DFT results

The initial uptake of tricarbonyl(2,3-dimethylbutadiene)ruthenium with no inhibitor on Si0.5Ge0.5(100)-(2×1), with one H on each dimer atom versus methylated amorphous SiO2 (a model of SiOCH), with 2.8 Si-CH3 and 1.4 OH per nm² (precursor partial pressure 10 Pa) was studied in transition-state theory on optB88-vdW//r²SCAN+rVV10 (no better than guessing on published processes) (remark: r2SCAN+rVV10 missed its lab check on sticking probabilities; first steps on ideal surfaces, not a film's selectivity; one patch of a glass that a learned potential made; the slab may have a lower form; this approach missed its lab check on selectivity; uptake on H-terminated SiGe may be too low; uptake on SiOCH may be too low), where its log10 of the uptake rate on H-terminated SiGe over that on SiOCH (150 °C) equals -2.6.